Simulation summary

single interstitial Li atom in a-SrTiO3, charge state +1, EF at midgap, averaged over the lowest-energy site of each cell / r²SCAN+rVV10 on r²SCAN geometries (remark: not checked against measurements; a learned potential made the glass) / solution energy relative to bulk Li: -2.59 eV / solution energy relative to a free Li atom: -4.21 eV
hexagonal Ti2AlC [P63/mmc], Cu atom occupying a C lattice site / optB86b-vdW on r²SCAN geometries (remark: not checked against measurements) / Cu impurity formation energy, referenced to bulk Cu and diamond: 5.60 eV
an extra Mo atom in amorphous Nb2O5, charge +5, Fermi level at mid-gap, mean over cells' lowest sites / HSE06 on r²SCAN geometries (remark: not checked against measurements; a learned potential made the glass) / solution energy relative to a free Mo atom: -10.98 eV
cubic nickel monoaluminide [Pm-3m], Ge atom occupying a Ni lattice site, chemical-potential range limited by precipitation of the pure elements or by vacancies forming spontaneously, without other compounds as competing phases / optB86b-vdW on r²SCAN geometries (remark: not checked against measurements) / solution energy of Ge under Ni-rich conditions, relative to bulk Ge: 2.36 eV / solution energy of Ge under Al-rich conditions, relative to bulk Ge: 1.30 eV
cubic trinickel aluminide [Pm-3m], V_Al–B complex, B neighboring 8 Ni, incl. Al vacancy formation, μ_B from B2H6 with H2 as product, μ_Al from pure Al / r²SCAN+rVV10 on rescaled r²SCAN geometries (remark: not checked against measurements; run without spin, though r2SCAN would give the crystal moments) / dissolution energy neglecting zero-point vibrations: 2.52 eV / E_sol incl. r2SCAN ZPE: 2.13 eV
organosilicate glass (SiCOH) with CH2 as a quarter of its bridges (modelled as Si32C16O48H32), one Cl2 molecule, at one cell's lowest site, centred 3.25 Å from the nearest atom of the undisturbed glass, closest contact Cl to O 2.90 Å / PBE0-D3(BJ) on r²SCAN+rVV10 geometries (remark: not checked against measurements; the glass is a bond-switching model; for the intact gas, which may also react with the glass) / incorporation energy E_inc (free-gas reference, negative means bound): -0.60 eV
cubic zirconium nitride [Fm-3m], V_N–C complex, C–Zr coordination number 6, E_f(V_N) included, reference states: diamond and elemental N / RPBE on rescaled r²SCAN geometries (remark: not checked against measurements) / dissolution energy neglecting zero-point vibrations: 0.92 eV
phosphosilicate glass (PSG) with P:Si = 1:8 (Si32P4O74 model), one HCl molecule, lowest-energy site in one cell, centered 3.22 Å from the nearest atom of the pristine glass, shortest contact H–O 1.96 Å / r²SCAN+rVV10 (remark: not checked against measurements; the glass is a bond-switching model; for the intact gas, which may also react with the glass) / incorporation energy E_inc (free-gas reference, negative means bound): -0.47 eV / ΔZPE of dissolution: 0.05 eV
tetragonal TiAlN2 [I41/amd], V_Ti–F complex, F next to 2 Ti and 5 N and 1 Al, one Al atom moved from its own site to a site of Ti, including the vacancy's formation, F taken from HF with release of H2, removed Ti referred to the pure element / PBEsol on rescaled r²SCAN geometries (remark: not checked against measurements) / dissolution energy neglecting zero-point vibrations: 6.35 eV / E_sol incl. r2SCAN ZPE: 6.31 eV
tetragonal titanium trialuminide [I4/mmm], Mg atom occupying a Ti lattice site, chemical-potential range limited by precipitation of the pure elements or by vacancies forming spontaneously, without other compounds as competing phases / RPBE on r²SCAN geometries (remark: not checked against measurements) / solution energy of Mg under Ti-rich conditions, relative to bulk Mg: 1.98 eV / solution energy of Mg under Al-rich conditions, relative to bulk Mg: 0.43 eV
an extra Ag atom in amorphous Ta36Si14N50, relaxed from the largest voids, mean over sites / PBEsol on r²SCAN geometries (remark: not checked against measurements; a learned potential made the glass; the glass settled further at some sites) / solution energy relative to bulk Ag: 1.28 eV
trigonal tantalum hemicarbide [P-3m1], W atom occupying a Ta lattice site, chemical-potential range limited by precipitation of the pure elements or by vacancies forming spontaneously, without other compounds as competing phases / r²SCAN (remark: not checked against measurements) / solution energy of W under Ta-rich conditions, relative to bulk W: 1.00 eV / solution energy of W under C-rich conditions, relative to bulk W: -0.10 eV
one Ba interstitial in FSG (SiOF) with 7% F, charge state +2, EF at midgap, averaged over the lowest-energy site of each cell / DD-PBE0 on r²SCAN geometries (remark: not checked against measurements; the glass is a bond-switching model) / solution energy relative to a free Ba atom: -5.84 eV
tetragonal titanium aluminide [P4/mmm], V_Al–P complex, P with 8 Ti and 4 Al neighbors, including Al vacancy formation, chemical potentials from gaseous P2 for P and the pure element for Al / PBEsol on rescaled r²SCAN geometries (remark: not checked against measurements; run without spin, though r2SCAN would give the crystal moments) / dissolution energy neglecting zero-point vibrations: -1.86 eV / E_sol incl. r2SCAN ZPE: -1.85 eV
cubic ruthenium monosilicide [Pm-3m], V_Ru–S complex, S with 6 Si and 2 Ru neighbors, incl. vacancy formation, μ_S from H2S with H2 released, μ_Ru from pure Ru / r²SCAN+rVV10 on rescaled r²SCAN geometries (remark: not checked against measurements) / dissolution energy neglecting zero-point vibrations: 5.22 eV / E_sol incl. r2SCAN ZPE: 5.14 eV
an extra Ta atom in amorphous Ta4N5, relaxed from the largest voids, mean over sites / RPBE on r²SCAN geometries (remark: not checked against measurements; a learned potential made the glass; the glass settled further at some sites) / solution energy relative to bulk Ta: 0.35 eV